Relaxed structures from a DFT study of Ca on La's site next to a vacancy of O in LaAlO3 (R-3c)

They can include metastable forms and reference structures, such as a clean host or a free molecule. Learned potentials proposed many of the starting structures, and made any amorphous part.

A periodic cell (Al32CaLa31O95, charge -1), relaxed in DD-r2SCAN (22.6% exact exchange):
159
Lattice="0 0 -13.0462 0 -12.3347 4.3487 -10.6821 6.1673 4.3487" pbc="T T T"
O -1.372 -0.635 -11.908
O -0.168 -4.628 -9.781
O -1.286 -2.188 -9.754
O -2.84 -0.005 -9.782
La -0.006 -0.002 -9.791
Al -0.002 -3.083 -8.7
Al -2.671 1.541 -8.701
O -1.389 -8.611 -7.638
O -4.062 -8.35 -7.583
La -5.338 -6.167 -7.609
O -2.506 -6.169 -7.608
O -4.058 -3.978 -7.632
O -6.731 -3.722 -7.578
O -1.388 -3.727 -7.581
La -8.01 -1.542 -7.61
O -5.175 -1.54 -7.612
La -2.669 -1.542 -7.61
O -6.731 0.642 -7.638
O -1.388 0.647 -7.635
O -9.4 0.901 -7.587
O -4.058 0.898 -7.584
O -7.838 3.086 -7.612
O -9.395 5.271 -7.636
Al -0.001 -9.25 -6.521
Al -8.012 -4.627 -6.52
Al -2.671 -4.625 -6.518
Al -5.343 0.001 -6.518
Al -0.002 -0.001 -6.519
O -1.284 -10.156 -5.465
O -3.956 -5.524 -5.461
O -6.63 -0.901 -5.469
O -1.286 -0.9 -5.468
O -9.294 3.729 -5.462
O -3.956 -9.899 -5.413
O -5.509 -7.711 -5.432
La -2.677 -7.709 -5.435
O -0.19 -7.711 -5.432
O -6.622 -5.268 -5.409
O -1.284 -5.267 -5.409
O -8.174 -3.086 -5.422
La -5.338 -3.075 -5.43
O -2.84 -3.084 -5.432
La -0.006 -3.082 -5.428
O -9.296 -0.644 -5.414
O -3.957 -0.65 -5.411
La -8.013 1.543 -5.437
La -2.675 1.535 -5.426
O -5.512 1.55 -5.447
Al -5.341 -6.165 -4.346
Al -0.001 -6.169 -4.349
Al -8.012 -1.533 -4.347
Al -2.668 -1.539 -4.325
Al -5.342 3.08 -4.348
La -5.338 -9.252 -3.261
O -2.506 -9.246 -3.269
O -4.063 -7.065 -3.284
O -10.509 -4.623 -3.263
La -8.013 -4.618 -3.257
O -5.18 -4.621 -3.257
O -6.72 -2.416 -3.269
O -1.372 -2.445 -3.309
La -10.68 -0.001 -3.257
O -7.852 0.009 -3.273
O -2.5 0.016 -3.285
O -9.4 2.19 -3.289
O -4.06 2.19 -3.284
O -10.517 4.627 -3.264
La -8.012 4.626 -3.261
O -6.729 -6.805 -3.233
O -1.389 -6.804 -3.23
La -2.665 -4.593 -3.238
O -9.398 -2.181 -3.232
O -4.059 -2.188 -3.232
La -5.315 -0.027 -3.223
La -0.023 -0.017 -3.236
O -6.731 2.446 -3.232
Al -8.012 -7.707 -2.175
Al -2.672 -7.705 -2.175
Al -5.315 -3.078 -2.168
Al -0.018 -3.07 -2.165
Al -8.014 1.537 -2.18
Al -2.671 1.518 -2.169
O -0.168 -10.795 -1.083
O -3.953 -8.607 -1.113
O -1.284 -8.354 -1.063
O -6.625 -8.349 -1.059
O -8.175 -6.161 -1.086
La -5.34 -6.159 -1.08
O -2.843 -6.165 -1.084
La -0.004 -6.165 -1.088
O -6.625 -3.958 -1.106
O -1.27 -4.008 -1.115
O -9.298 -3.728 -1.057
O -3.956 -3.716 -1.057
La -7.974 -1.542 -1.086
Ca -2.68 -1.542 -1.086
O -0.17 -1.544 -1.084
O -9.298 0.64 -1.119
O -3.955 0.628 -1.119
O -6.625 0.871 -1.07
O -8.175 3.073 -1.081
La -5.34 3.075 -1.093
Al -0.002 -9.254 0.003
Al -8.014 -4.621 0.007
Al -2.671 -4.602 -0.004
Al -5.315 -0.006 -0.005
Al -0.018 -0.014 -0.008
Al -8.012 4.623 0.002
La -5.316 -3.057 1.05
O -1.39 -9.888 1.115
O -5.175 -7.707 1.085
La -2.67 -7.709 1.088
O -6.731 -5.526 1.062
O -1.39 -5.526 1.064
O -9.4 -5.27 1.119
O -4.06 -5.27 1.114
La -10.68 -3.083 1.085
O -7.852 -3.089 1.094
O -2.5 -3.095 1.106
La -0.023 -3.067 1.063
O -9.398 -0.899 1.062
O -4.06 -0.893 1.062
O -6.72 -0.664 1.099
O -10.509 1.543 1.085
La -8.013 1.535 1.084
O -5.18 1.541 1.079
La -2.665 1.51 1.065
O -6.729 3.726 1.063
O -9.395 3.983 1.117
Al -5.342 -6.164 2.175
Al -0.002 -6.164 2.173
Al -8.012 -1.551 2.174
Al -2.668 -1.545 2.152
Al -5.341 3.081 2.173
O -6.625 -7.074 3.232
O -1.284 -7.069 3.236
O -9.296 -2.444 3.238
O -3.957 -2.438 3.235
O -6.622 2.18 3.233
O -1.27 -11.414 3.288
O -2.843 -9.257 3.265
La -0.004 -9.254 3.263
O -9.294 -6.817 3.287
O -3.953 -6.816 3.286
La -8.013 -4.627 3.264
O -5.512 -4.638 3.28
La -2.675 -4.619 3.253
O -6.63 -2.187 3.293
O -8.174 -0.002 3.255
La -5.338 -0.009 3.257
O -9.291 2.44 3.285
La -8.021 4.625 3.262
Al -5.343 -3.085 4.346
Al -8.012 1.543 4.347
Al -2.672 -7.714 4.35
O -7.838 -6.165 5.434
O -9.4 -3.98 5.417
O -10.516 -1.54 5.434
O -9.291 -5.528 7.585

A periodic cell (Al32CaLa31O95, charge +1), relaxed in r2SCAN:
159
Lattice="0 0 -13.1111 0 -12.3986 4.3704 -10.7375 6.1993 4.3704" pbc="T T T"
O -1.361 -0.639 -11.952
O -0.156 -4.673 -9.815
La -2.684 -4.633 -9.836
O -1.28 -2.213 -9.822
La -5.36 -0.008 -9.789
O -2.847 -0.005 -9.829
Al -0.008 -3.107 -8.733
Al -2.686 1.548 -8.738
O -2.533 -6.189 -7.664
O -4.094 -3.985 -7.664
O -5.212 -1.542 -7.659
O -7.889 3.1 -7.666
O -9.452 5.303 -7.651
La -2.622 -10.853 -7.577
O -1.421 -8.645 -7.637
O -4.11 -8.356 -7.632
La -5.372 -6.184 -7.641
La -0.005 -6.192 -7.648
O -1.419 -3.746 -7.649
La -2.678 -1.562 -7.648
O -6.783 0.645 -7.648
O -1.431 0.641 -7.634
O -9.474 0.923 -7.639
O -4.109 0.914 -7.649
Al -2.675 -4.646 -6.562
Al -5.368 0 -6.557
O -1.263 -10.213 -5.462
O -3.945 -9.95 -5.479
O -0.135 -7.752 -5.458
La -8.061 -7.737 -5.453
La -2.683 -7.736 -5.456
O -3.953 -5.551 -5.465
O -6.651 -5.306 -5.465
O -1.243 -5.3 -5.482
O -8.204 -3.108 -5.455
La -5.36 -3.119 -5.465
O -2.811 -3.096 -5.475
La -0.015 -3.092 -5.459
O -6.629 -0.913 -5.46
O -9.324 -0.659 -5.469
O -3.94 -0.636 -5.467
La -2.683 1.538 -5.506
La -8.066 1.555 -5.469
O -9.321 3.748 -5.456
La -10.726 6.182 -5.46
O -5.524 -7.76 -5.448
La -10.707 -3.096 -5.442
O -1.282 -0.858 -5.395
O -5.515 1.542 -5.447
Al -5.374 -6.206 -4.364
Al -8.058 -1.553 -4.372
Al -5.381 3.09 -4.356
Al -2.703 -1.556 -4.328
La -5.374 -9.292 -3.277
O -2.539 -9.303 -3.275
O -4.112 -7.118 -3.257
O -6.788 -6.844 -3.279
O -1.434 -6.834 -3.289
La -8.049 -4.657 -3.277
O -5.238 -4.663 -3.272
O -10.592 -4.636 -3.292
La -2.691 -4.63 -3.267
O -1.427 -2.455 -3.269
O -6.799 -2.445 -3.26
O -9.475 -2.19 -3.279
O -4.138 -2.243 -3.347
La -5.397 -0.056 -3.347
O -7.912 0.007 -3.286
La -0.009 -0.039 -3.254
O -9.483 2.197 -3.259
O -6.817 2.479 -3.296
O -10.611 4.651 -3.258
O -2.658 -0.016 -3.129
O -4.154 2.116 -3.147
Al -0.003 -12.39 -2.169
Al -2.68 -7.75 -2.181
Al -8.045 -7.748 -2.19
Al -10.733 -3.097 -2.182
Al -5.338 -3.083 -2.187
Al -0.02 -3.091 -2.174
Al -8.039 1.555 -2.194
O -0.151 -10.84 -1.097
O -6.623 -8.395 -1.108
O -1.251 -8.384 -1.11
O -8.184 -6.191 -1.091
La -5.376 -6.187 -1.102
O -2.84 -6.21 -1.077
La -0.001 -6.198 -1.092
O -6.618 -3.957 -1.074
O -1.256 -4.022 -1.09
O -9.312 -3.747 -1.101
O -3.942 -3.742 -1.104
Ca -2.598 -1.7 -1.092
La -8.073 -1.575 -1.113
O -0.156 -1.555 -1.081
O -5.449 -1.458 -1.133
O -9.26 0.632 -1.067
O -6.49 0.913 -1.147
O -8.184 3.088 -1.077
O -3.925 -8.694 -1.044
Al -8.046 -4.639 0.007
Al -2.682 -4.628 -0.01
Al -10.733 -0.002 0.004
Al -0.031 -0.018 0.003
Al -8.063 4.656 0.006
Al -5.491 -0.06 0.093
O -4.03 -0.808 0.949
O -5.126 1.554 0.964
O -1.41 -9.916 1.062
La -8.066 -7.739 1.086
O -5.22 -7.749 1.09
La -2.691 -7.69 1.071
O -1.426 -5.551 1.104
O -6.779 -5.545 1.09
O -9.469 -5.296 1.095
O -4.099 -5.289 1.09
La -10.733 -3.098 1.099
O -7.899 -3.092 1.091
La -5.331 -3.111 1.07
O -2.532 -3.093 1.087
La -0.014 -3.086 1.083
O -9.486 -0.909 1.111
O -6.817 -0.639 1.12
O -10.589 1.557 1.084
La -8.102 1.584 1.115
O -6.788 3.744 1.098
O -9.479 4.004 1.093
Al -2.573 -10.773 2.093
Al -2.671 -1.537 2.144
Al -5.37 -6.188 2.18
Al -0.001 -6.205 2.182
Al -8.066 -1.558 2.199
O -3.983 -2.419 3.215
O -6.614 2.152 3.233
O -1.38 -11.506 3.317
O -2.914 -9.421 3.332
La -5.412 -9.225 3.278
O -1.285 -7.162 3.257
O -6.65 -7.079 3.28
O -9.329 -6.852 3.283
O -3.95 -6.866 3.262
La -8.053 -4.651 3.278
O -5.507 -4.645 3.272
O -9.311 -2.469 3.28
O -6.642 -2.189 3.281
O -8.219 -0.008 3.294
O -9.307 2.455 3.262
Al -2.697 -7.76 4.38
Al -10.724 -3.093 4.358
Al -5.375 -3.093 4.356
Al -8.055 1.545 4.367
O -10.58 -1.54 5.448
O -7.917 -6.202 5.469
O -9.483 -4.006 5.468
O -6.789 -3.748 5.458
La -8.057 -1.553 5.458
Al -5.355 -9.294 6.542
Al -8.067 -4.651 6.55
O -9.369 -5.545 7.634

A periodic cell (Al32CaLa31O95, net moment 1 μB), relaxed in r2SCAN:
159
Lattice="0 0 -13.1111 0 -12.3986 4.3704 -10.7375 6.1993 4.3704" pbc="T T T"
O -1.414 -0.637 -12.006
La -2.66 -4.649 -9.833
O -0.155 -4.649 -9.833
O -1.279 -2.189 -9.817
O -2.866 -0.017 -9.824
Al -0.002 -12.395 -8.739
Al -2.687 -7.743 -8.736
Al -5.368 -3.022 -8.687
Al -8.051 1.542 -8.737
Al -2.685 1.55 -8.738
O -1.414 -8.663 -7.66
O -4.117 -4.043 -7.712
O -6.784 0.632 -7.656
O -1.413 0.635 -7.66
La -2.679 -10.849 -7.648
O -4.097 -8.387 -7.638
O -2.506 -6.203 -7.643
O -1.416 -3.736 -7.637
O -5.196 -1.539 -7.633
La -2.655 -1.536 -7.637
O -9.469 0.909 -7.643
O -4.099 0.918 -7.634
La -10.731 3.102 -7.65
O -7.892 3.097 -7.645
La -5.37 3.099 -7.646
O -9.464 5.297 -7.645
Al -0.002 -9.303 -6.557
Al -2.686 -4.656 -6.562
Al -5.372 0.007 -6.549
Al -8.05 4.649 -6.547
O -1.278 -10.217 -5.478
O -3.959 -9.939 -5.453
La -2.682 -7.751 -5.461
O -5.539 -7.747 -5.465
O -0.161 -7.747 -5.466
O -3.958 -5.559 -5.478
O -6.639 -5.279 -5.451
O -1.273 -5.283 -5.45
O -8.194 -3.094 -5.494
O -2.871 -3.097 -5.483
O -6.633 -0.91 -5.466
O -1.271 -0.918 -5.477
O -9.325 -0.642 -5.457
La -8.056 1.55 -5.462
La -2.683 1.55 -5.462
O -5.542 1.55 -5.463
O -9.325 3.743 -5.467
La -5.379 -3.105 -5.442
O -3.953 -0.629 -5.447
Al -5.371 -6.199 -4.373
Al -0.003 -6.197 -4.367
Al -8.05 -1.549 -4.378
Al -2.685 -1.548 -4.37
Al -10.734 3.102 -4.367
Al -5.372 3.093 -4.376
O -2.512 -9.296 -3.281
O -4.101 -7.11 -3.286
O -6.783 -6.832 -3.265
O -1.421 -6.829 -3.263
O -10.578 -4.65 -3.277
La -8.06 -4.649 -3.277
O -5.201 -4.65 -3.277
La -2.681 -4.649 -3.277
O -6.783 -2.467 -3.29
O -1.421 -2.47 -3.292
O -9.464 -2.197 -3.281
O -4.101 -2.19 -3.269
La -10.731 -0.003 -3.275
O -7.892 0.002 -3.279
La -5.37 0.001 -3.279
O -2.513 -0.004 -3.273
O -9.469 2.19 -3.283
O -4.099 2.181 -3.291
O -6.784 2.467 -3.269
O -10.573 4.652 -3.275
Al -2.685 -7.751 -2.184
Al -5.371 -3.1 -2.181
Al -0.003 -3.102 -2.188
Al -2.685 1.549 -2.187
Al -8.051 1.557 -2.188
O -0.187 -10.848 -1.093
O -3.953 -8.669 -1.107
O -6.633 -8.388 -1.088
O -1.271 -8.381 -1.078
La -10.729 -6.193 -1.086
O -8.193 -6.204 -1.061
La -5.379 -6.194 -1.112
O -2.871 -6.201 -1.072
O -6.639 -4.019 -1.103
O -1.273 -4.015 -1.104
O -9.327 -3.748 -1.093
O -3.958 -3.739 -1.076
La -8.063 -1.552 -1.088
O -5.539 -1.551 -1.091
O -0.16 -1.551 -1.09
La -2.682 -1.548 -1.093
O -9.323 0.649 -1.098
O -3.959 0.641 -1.101
O -6.641 0.914 -1.081
La -10.729 3.103 -1.087
O -8.202 3.121 -1.103
La -5.376 3.085 -1.08
Al -8.052 -4.64 0.032
Al -2.686 -4.643 0.007
Al -5.37 -0.002 0.002
O -1.413 -9.934 1.104
O -5.196 -7.761 1.079
La -2.655 -7.763 1.082
La -8.068 -7.719 1.116
O -1.416 -5.564 1.082
O -6.755 -5.513 1.145
O -9.47 -5.287 1.096
La -10.716 -3.109 1.109
O -7.902 -3.069 1.053
La -5.399 -3.091 1.084
O -2.506 -3.096 1.089
O -9.472 -0.901 1.09
O -4.097 -0.912 1.083
O -6.78 -0.634 1.11
O -10.577 1.55 1.094
La -8.058 1.55 1.093
O -5.202 1.55 1.094
O -6.78 3.734 1.076
O -9.472 4 1.096
O -4.117 -5.256 1.158
Al -5.368 -6.277 2.133
Al -10.719 -6.187 2.196
Al -8.055 -1.58 2.189
Al -2.687 -1.556 2.182
O -1.278 -11.48 3.294
O -2.866 -9.282 3.269
O -6.608 -7.069 3.289
O -1.279 -7.109 3.263
O -9.32 -6.828 3.291
O -3.982 -6.788 3.304
Ca -8.156 -4.649 3.278
O -9.32 -2.47 3.266
O -3.982 -2.51 3.253
O -6.608 -2.23 3.268
La -10.729 -0.004 3.274
O -8.201 -0.021 3.288
La -5.376 0.015 3.266
O -6.641 2.186 3.268
O -9.323 2.451 3.284
La -8.063 4.652 3.274
Al -8.055 -7.719 4.368
Al -10.719 -3.112 4.361
La -10.716 -6.19 5.448
O -6.755 -3.787 5.411
La -8.068 -1.58 5.441
O -7.902 -6.231 5.505
La -5.399 -6.208 5.473
O -9.47 -4.013 5.46
O -10.573 -1.553 5.462
Al -8.052 -4.659 6.525
Al -5.37 -9.297 6.555
Al -10.734 -0.002 6.553
O -9.327 -5.55 7.65
La -10.729 -3.106 7.643

A periodic cell (Al32CaLa31O95, charge -1), relaxed in r2SCAN:
159
Lattice="0 0 -13.1111 0 -12.3986 4.3704 -10.7375 6.1993 4.3704" pbc="T T T"
O -1.387 -0.627 -11.969
O -0.179 -4.651 -9.831
O -1.284 -2.188 -9.805
O -2.866 -0.004 -9.831
La -0.006 -0.002 -9.84
Al -0.002 -3.099 -8.743
Al -2.685 1.549 -8.745
O -1.404 -8.668 -7.674
O -4.088 -4.011 -7.668
O -6.774 0.633 -7.674
O -1.404 0.64 -7.671
O -9.452 5.286 -7.673
O -4.092 -8.383 -7.624
La -5.365 -6.199 -7.647
O -2.508 -6.202 -7.644
O -6.774 -3.73 -7.619
O -1.404 -3.736 -7.622
La -8.051 -1.55 -7.648
O -5.191 -1.549 -7.649
La -2.682 -1.55 -7.648
O -9.457 0.916 -7.628
O -4.088 0.914 -7.625
O -7.867 3.101 -7.649
Al -0.002 -9.298 -6.554
Al -8.053 -4.651 -6.552
Al -2.685 -4.649 -6.55
Al -5.37 0.001 -6.551
Al -0.002 -0.001 -6.552
O -1.282 -10.219 -5.489
O -5.548 -7.751 -5.46
O -0.2 -7.751 -5.46
La -2.692 -7.749 -5.462
O -3.968 -5.563 -5.484
La -5.365 -3.09 -5.456
O -2.866 -3.099 -5.46
La -0.006 -3.098 -5.455
O -6.656 -0.916 -5.494
O -1.284 -0.915 -5.492
La -2.689 1.543 -5.453
La -8.056 1.551 -5.465
O -5.551 1.559 -5.474
O -9.333 3.739 -5.486
O -3.968 -9.939 -5.442
O -6.648 -5.283 -5.438
O -1.282 -5.282 -5.438
O -8.225 -3.102 -5.448
O -9.337 -0.637 -5.444
O -3.969 -0.641 -5.44
Al -5.369 -6.197 -4.367
Al -0.002 -6.2 -4.371
Al -8.054 -1.54 -4.368
Al -5.369 3.096 -4.37
Al -2.681 -1.547 -4.347
La -5.365 -9.3 -3.277
O -2.508 -9.294 -3.285
O -4.092 -7.113 -3.298
O -6.773 -6.83 -3.252
O -10.552 -4.648 -3.279
La -8.053 -4.641 -3.272
O -5.197 -4.645 -3.272
La -2.678 -4.617 -3.254
O -1.387 -2.47 -3.324
O -6.761 -2.435 -3.28
O -9.455 -2.182 -3.251
La -10.736 0 -3.274
O -7.884 0.01 -3.291
O -2.501 0.015 -3.3
La -0.022 -0.017 -3.252
O -9.457 2.19 -3.303
O -4.088 2.19 -3.298
La -8.054 4.65 -3.277
O -10.561 4.651 -3.279
O -1.405 -6.828 -3.249
O -4.087 -2.188 -3.249
La -5.345 -0.026 -3.241
O -6.774 2.47 -3.25
Al -8.053 -7.747 -2.186
Al -2.686 -7.744 -2.186
Al -5.342 -3.094 -2.179
Al -0.018 -3.086 -2.175
Al -8.057 1.545 -2.192
Al -2.684 1.526 -2.18
O -0.179 -10.85 -1.089
O -3.966 -8.662 -1.116
O -6.651 -8.38 -1.066
O -1.283 -8.386 -1.071
O -8.227 -6.191 -1.094
La -5.368 -6.19 -1.085
O -2.869 -6.196 -1.09
La -0.004 -6.197 -1.093
O -6.652 -3.984 -1.107
O -1.269 -4.039 -1.118
O -9.338 -3.735 -1.064
O -3.967 -3.72 -1.063
Ca -2.699 -1.55 -1.092
O -0.186 -1.551 -1.09
La -8.019 -1.55 -1.092
O -9.338 0.633 -1.122
O -3.966 0.618 -1.122
O -6.651 0.882 -1.079
O -8.227 3.088 -1.086
La -5.368 3.09 -1.099
Al -0.002 -9.302 0.003
Al -8.057 -4.645 0.008
Al -2.684 -4.626 -0.003
Al -5.342 -0.006 -0.005
Al -0.018 -0.014 -0.008
Al -8.053 4.647 0.003
O -1.406 -9.929 1.118
O -5.191 -7.748 1.091
La -2.684 -7.749 1.093
O -6.774 -5.567 1.068
O -1.406 -5.566 1.07
O -9.457 -5.287 1.121
O -4.088 -5.287 1.117
La -10.736 -3.099 1.09
O -7.884 -3.107 1.103
La -5.345 -3.074 1.057
O -2.501 -3.112 1.112
La -0.022 -3.083 1.068
O -9.455 -0.915 1.069
O -4.087 -0.909 1.067
O -6.761 -0.662 1.098
La -8.053 1.541 1.088
O -5.197 1.547 1.084
La -2.678 1.518 1.07
O -10.552 1.55 1.091
O -6.772 3.733 1.07
O -9.452 4.015 1.12
Al -5.369 -6.196 2.186
Al -0.002 -6.196 2.183
Al -8.054 -1.56 2.185
Al -2.681 -1.553 2.163
Al -5.369 3.097 2.183
O -1.268 -11.462 3.303
O -2.869 -9.305 3.281
La -0.004 -9.302 3.28
O -6.651 -7.121 3.251
O -1.283 -7.116 3.255
O -9.333 -6.842 3.301
O -3.966 -6.839 3.301
La -8.056 -4.651 3.281
O -5.551 -4.661 3.294
La -2.689 -4.643 3.269
O -9.337 -2.466 3.258
O -3.969 -2.461 3.254
O -6.656 -2.186 3.309
O -8.225 -0.001 3.269
La -5.365 -0.01 3.272
O -6.648 2.181 3.252
O -9.331 2.465 3.3
La -8.063 4.649 3.279
Al -2.686 -7.754 4.372
Al -5.37 -3.101 4.368
Al -8.053 1.551 4.368
O -9.457 -4.012 5.447
O -7.867 -6.198 5.461
O -10.56 -1.548 5.462
O -9.331 -5.567 7.626
